First-principles data

WC predicts that the point defect V_Pt× (site 2 of 4) in Pt₉Zn₂In in #123 (24-atom supercell) has a density of states N(E) averaged over approximately E_F ± 0.4 eV of 0.766 states/eV per atom.
DFT-r2SCAN gives the (100) surface of In4GaP4As in Imm2 (8.2 Å film) a calculated minimum direct band gap of 1.420 eV.
vdW-DF-cx gives the (001) AuCuIn surface in #139 (d_slab = 20.4 Å) (remark: doubtful: it includes the strain energy of another functional's geometry) a specific surface energy of 1.04 J/m^2.
DFT-HSE06 predicts that the (101) surface of SrNi2Si2 in I4/mmm (7.5 Å film) (remark: doubtful: it includes the strain energy of another functional's geometry) has a specific surface energy of 1.00 J/m^2.
SevenNet-l3i5 (machine-learned potential) predicts that VCrPt6 in P4/mmm has a mean atomic volume of 15.1 Å3/atom.
DFT-PBEsol predicts that the point defect Pt_Ni in D011 nickel trialuminide (substitution level 1/8) has a density of states N(E) averaged over approximately E_F ± 0.4 eV of 0.289 states/eV per atom.
DFT-r2SCAN predicts that the point defect Co_Ni (site 1 of 2) in Ni₃Al₂ in #43 (substitution level 1/18) has a substitution energy of 0.79 eV.
DFT-r2SCAN predicts that the (100) Hf₂CuIn surface in #139 (d_slab = 8.8 Å) has a specific surface energy of 1.74 J/m^2.
r2SCAN+D3(BJ) predicts that a neutral vanadium self-interstitial in Mo₃VS₆Se₂ in #8 (24-atom supercell) (remark: doubtful: the cells may differ in a second way, such as a distortion that only some of them made, so their differences needn't come from the stated change) has a density of states N(E) averaged over approximately E_F ± 0.4 eV of 0.258 states/eV per atom.
r2SCAN-L gives the point defect V_Al× (site 3 of 5) in Ag₃Al₅ in #1 (32-site supercell, μ_Ag at the Ag-rich limit) (remark: doubtful: it includes the strain energy of another functional's geometry) a formation energy of 0.63 eV.
r2SCAN+SOC gives Zr₂Ir₃In₂ in #166 an enthalpy of formation of -0.72 eV per atom.
DFT-PBEsol gives Ti₄VBi₂ in #140 (remark: without LO-TO splitting) a highest-frequency Γ mode without LO–TO splitting of 374 1/cm.